Q: What does DFT-LDA give for NbS2H (R3m)?
A: The directionally averaged hole effective mass (harmonic mean) is 1.018 mₑ, the VRH shear modulus G is 43.49 GPa, the polycrystalline Young's modulus (Hill) is 106.4 GPa, the elastic stiffness coefficient c11 is 252.4 GPa and the elastic stiffness coefficient c12 is 78.82 GPa.

Q: What does r2SCAN meta-GGA give for In4BNAs4 (R3m, no. 160) (constrained to the In4BNP4 lattice)?
A: The mean nearest-neighbour distance is 2.280 Å and the As-site bond distance averaged over the first neighbor shell is 2.416 Å.

Task: estimate the HSE06 hybrid DFT result for double perovskite Ba2YSbO6.
Answer: E_form -2.8 eV/atom

Q: What does MS-B86bl give for Sr2Ir2Al7Cd (P2/m, no. 10) (remark: doubtful: it includes the strain energy of another functional's geometry)?
A: The E_form is -0.5 eV/atom.

Task: estimate the DFT (PBEsol) result for BaCo6As2 (P4/mmm, no. 123) (biaxially strained by +0.8% in the (001) plane) (remark: doubtful).
Answer: elastic strain energy 0.470 meV/atom

Task: estimate the DFT (PBEsol) result for HfPd9Ga2 (P4/mmm, no. 123).
Answer: volume 15 Å³ per atom

Q: What does r2SCAN meta-GGA give for WC (Fm-3m) (remark: doubtful)?
A: The Fermi-surface average of vF is 7.632 10⁵ m/s.

Q: What does TASK give for Lu2SSe2 (C2/m) (C2/m order)?
A: The theoretical E_gap is 2.7 eV.

Task: estimate the SevenNet-l3i5 (machine-learned potential) result for Hf2PdP (Cmcm, no. 63).
Answer: volume 18 Å³ per atom

Task: estimate the AK13 result for gallium oxide (Pnma, no. 62).
Answer: theoretical E_gap 3.0 eV
Experiment gives Ga2O3 (C2/m) a band gap of 4.9 eV (direct).

Q: What does TASK give for ordered Mg0.25Cd0.75Se0.5Te0.5 (Cmm2, no. 35)?
A: The directionally averaged hole effective mass (harmonic mean) is 0.396 mₑ and the 50th-percentile optical transition energy is 6.316 eV.

Q: What does DFT (PBEsol) give for Ti4Co3 (R-3, no. 148)?
A: The volume is 13 Å³ per atom.

Q: What does HSE06 hybrid DFT give for Pb7S5Se2 (C2/m)?
A: The shortest bond length from S to its first coordination sphere is 2.975 Å and the longest S bond length in the first coordination shell is 3.009 Å.

Q: What does SCAN+rVV10 give for NaAuCl4 (C2/c, no. 15) (remark: doubtful)?
A: The directionally averaged hole effective mass (harmonic mean) is 2.272 mₑ.

Task: estimate the DFT (PBEsol) result for CrTiNbN3 (P3m1).
Answer: magnetic moment per atom 0.4 μB per atom

Q: What does DFT (PBEsol) give for ZnMgAsO4F (C2/c) (remark: doubtful)?
A: The directionally averaged hole effective mass (harmonic mean) is 2.650 mₑ.

Task: estimate the optB88-vdW result for PbHg2ZnSe4 (Pm, no. 6).
Answer: density of states within about 0.2 eV of the Fermi energy 0.098 states/eV per atom

Q: What does SOGGA give for ZrRu5Si4 (P4/mmm, no. 123)?
A: The volume is 13 Å³ per atom.

Task: estimate the MVS result for Cs6OSe2 (P-3m1) (remark: doubtful).
Answer: directionally averaged hole effective mass (harmonic mean) 4.674 mₑ

Q: What does MACE-MPA-0 (machine-learned potential) give for Ru2IrO6 (P-3m1, no. 164) (biaxially strained by -1.6% in the (0001) plane)?
A: The volume is 10 Å³ per atom.

Q: What does CHGNet 0.3.0 (machine-learned potential) give for YNiCuZn (R3m, no. 160) (-2% [11-20] uniaxial strain)?
A: The volume is 17 Å³ per atom.

Q: What does DFT (PBEsol) give for NaLi2AgI4 (Ama2, no. 40)?
A: The E_form is -1.1 eV/atom.

Q: What does HSE03 give for RbVN2 (Fd-3m, no. 227) (remark: without LO-TO splitting)?
A: The highest optical phonon frequency at Γ is 1109 cm⁻¹.

Q: What does rVV10 give for C6H16CoN10O8 (P-1, no. 2) (biaxially strained by +2.4% in the (001) plane)?
A: The magnetic moment per atom is 0.1 μB per atom.